Computed values

CrCoPt6 [P4mm], under biaxial strain of +1% in the (001) plane
functional: DFT (r2SCAN)
density of states within about 0.4 eV of the Fermi energy: 0.997 states/eV per atom
max. atomic spin moment m_s: 3.268 μ_B
elastic strain energy: 2.854 meV per atom
mean in-plane normal stress in the tension-positive convention: 3.015 GPa

Co2Pd2Fe [I4mm]
functional: PET-OMat-S (machine-learned potential)
lowest optical-branch frequency at the BZ center (negative for an imaginary mode): 91.37 1/cm